First-principles data

Cu2CdSiS2Se2 [Fmm2], I substituting for Se, 1 in 8
functional: r2SCAN meta-GGA
substitution energy: 2.14 eV

beta-GaS [P63/mmc], Re substituting for Ga, 1 in 16
functional: rev-vdW-DF2
substitution energy: 3.77 eV

double perovskite Sr2AlTaO6 [Fm-3m], Ba substituting for Sr, 1 in 8
functional: r²SCAN+rVV10
substitution energy: 0.39 eV

Ga4In2As3Sb3 [P31m, No. 157], Al substituting for In, site fraction 1/6
functional: DFT-LDA
remark: doubtful: it includes the strain energy of another functional's geometry
substitution energy: -0.33 eV

SrAl4O7 (strontium dialuminate) [C2/c, No. 15], Ca substituting for Sr, site fraction 1/4
functional: WC
remark: doubtful: it includes the strain energy of another functional's geometry
substitution energy: 0.17 eV

MoTiW2Te8 [Pmm2, No. 25], Sb substituting for Ti, site fraction 1/4
functional: PET-MAD-S 1.6 (machine-learned potential)
remark: doubtful: it includes the strain energy of another functional's geometry
substitution energy: 3.71 eV

Ga4PdPt3Y2 [C222, No. 21], Ge substituting for Ga (site 2 of 3), site fraction 1/12
functional: r2SCAN meta-GGA
substitution energy: 0.25 eV

Os2GdSi2 [I4/mmm, No. 139], Mo substituting for Os, site fraction 1/10
functional: MACE-MPA-0 (machine-learned potential)
substitution energy: 1.09 eV

W2Ta3 [I4/mmm, No. 139], Mo substituting for W, site fraction 1/10
functional: DFT-LDA
remark: doubtful: it includes the strain energy of another functional's geometry
substitution energy: -0.20 eV

4H-stannic sulfide [P6_3mc, No. 186], Sc substituting for Sn, site fraction 1/8
functional: DFT-LDA
remark: doubtful: it includes the strain energy of another functional's geometry
substitution energy: -2.36 eV

Ga4Zn3PtBa2 [P-4m2, No. 115], Al substituting for Pt, site fraction 1/4
functional: r2SCAN meta-GGA
remark: doubtful
substitution energy: 0.89 eV

ordered Ga0.75Al0.25P [I2_12_12_1, No. 24], In substituting for Al, site fraction 1/4
functional: optB88-vdW
remark: doubtful: it includes the strain energy of another functional's geometry
substitution energy: 1.33 eV

Ga5NPAs3 [Imm2], S substituting for N, 1 in 5
functional: BEEF-vdW
remark: doubtful: it includes the strain energy of another functional's geometry
substitution energy: -2.46 eV

Cu2GeS3 [Imm2], Bi substituting for Ge, 1 in 5
functional: HSE06 hybrid DFT
substitution energy: 1.13 eV

CdPbNa2Cl6 [R3, No. 146], Ag substituting for Na (site 1 of 2), site fraction 1/8
functional: PET-MAD-S 1.6 (machine-learned potential)
substitution energy: 2.97 eV

Zn3Cd3Se2Te4 [P3m1, No. 156], Ga substituting for Cd (site 1 of 3), site fraction 1/12
functional: DFT-LDA
remark: doubtful: it includes the strain energy of another functional's geometry
substitution energy: 0.51 eV

ordered In0.5Ga0.5P0.5As0.5 [P222_1, No. 17], Sb substituting for As, site fraction 1/8
functional: PET-OMat-S (machine-learned potential)
substitution energy: 0.56 eV

CoTa4P [P4/mcc, No. 124], C substituting for P, site fraction 1/4
functional: r²SCAN+rVV10
substitution energy: 2.47 eV

NbCs2SeCl5 [I4mm, No. 107], Te substituting for Se, site fraction 1/4
functional: r²SCAN+D3(BJ)-ATM
substitution energy: 0.95 eV

YCu2BiO2Se2 [P4mm], Zr substituting for Y, 1 in 4
functional: HSE06 hybrid DFT
remark: doubtful: it includes the strain energy of another functional's geometry
substitution energy: 2.36 eV

cinnabar-type mercury(II) selenide, Ge substituting for Hg, site fraction 1/12
functional: r²SCAN+rVV10
substitution energy: 0.62 eV

NaO (disodium peroxide) [P6_3/mmc, No. 194], S substituting for O, site fraction 1/16
functional: DFT (PBEsol)
substitution energy: 0.74 eV

V7Ge [Pm-3, No. 200], Al substituting for Ge, site fraction 1/4
functional: vdW-DF2
remark: doubtful: it includes the strain energy of another functional's geometry
substitution energy: -0.07 eV

Y2Rh2In [C2/m], La substituting for Y, 1 in 12
functional: DFT (PBEsol)
remark: doubtful: it relaxed to a cell whose proportions differ from the given one's by over 8%
substitution energy: 0.31 eV